Simulation summary

At the r²SCAN level, Sr3Ga2Al2 (C2/m) shows a states at the Fermi level per eV per atom of its element (Sr 4d) of 0.39, a states at the Fermi level per eV per atom of its element (Ga 4s) of 0.020, a states at the Fermi level per eV per atom of its element (Ga 4p) of 0.65 and a states at the Fermi level per eV per atom of its element (Al 3p) of 0.30.
At the r²SCAN level, Sr₂AgGa₃Al₄ (P-4m2) shows a states at the Fermi level per eV per atom of its element (Sr 4d) of 0.27, a states at the Fermi level per eV per atom of its element (Ag 4d) of 0.061, a states at the Fermi level per eV per atom of its element (Ga 4s) of 0.013, a states at the Fermi level per eV per atom of its element (Ga 4p) of 0.20 and a states at the Fermi level per eV per atom of its element (Al 3p) of 0.22.
According to r²SCAN, SrLa₂Au₃ (P4/mmm) has a states at the Fermi level per eV per atom of its element (Sr 4d) of 0.55, a states at the Fermi level per eV per atom of its element (La 5d) of 0.98, a states at the Fermi level per eV per atom of its element (La 4f) of 0.14 and a states at the Fermi level per eV per atom of its element (Au 5d) of 0.095.
At the r²SCAN level, PtZnGa (P4/nmm) shows a states at the Fermi level per eV per atom of its element (Pt 5d) of 0.24, a states at the Fermi level per eV per atom of its element (Zn 3d) of 0.012, a states at the Fermi level per eV per atom of its element (Ga 4s) of 0.080 and a states at the Fermi level per eV per atom of its element (Ga 4p) of 0.41.
According to r²SCAN, Ca₄Rh (Pm-3m) has a states at the Fermi level per eV per atom of its element (Ca 3d) of 0.56 and a states at the Fermi level per eV per atom of its element (Rh 4d) of 0.22.
At the r²SCAN level, RuZn4 (I4/m) shows a states at the Fermi level per eV per atom of its element (Ru 4d) of 0.58 and a states at the Fermi level per eV per atom of its element (Zn 3d) of 0.007.
According to r²SCAN, La₂CrNi₃As₄ (P-4m2) has a states at the Fermi level per eV per atom of its element (La 5d) of 0.27, a states at the Fermi level per eV per atom of its element (La 4f) of 0.072, a states at the Fermi level per eV per atom of its element (Cr 3d) of 0.66, a states at the Fermi level per eV per atom of its element (Ni 3d) of 0.51, a states at the Fermi level per eV per atom of its element (As 4s) of 0.029 and a states at the Fermi level per eV per atom of its element (As 4p) of 0.23.
At the r²SCAN level, Sr2YSnO6 (P21/c) shows a states at the Fermi level per eV per atom of its element (Sr 4d) of 0.056, a states at the Fermi level per eV per atom of its element (Y 4d) of 0.029, a states at the Fermi level per eV per atom of its element (Sn 5s) of 0.001, a states at the Fermi level per eV per atom of its element (Sn 5p) of 0.006 and a states at the Fermi level per eV per atom of its element (O 2p) of 0.85.
At the r²SCAN level, YMgNi₂ (Amm2) shows a states at the Fermi level per eV per atom of its element (Y 4d) of 0.47 and a states at the Fermi level per eV per atom of its element (Ni 3d) of 0.54.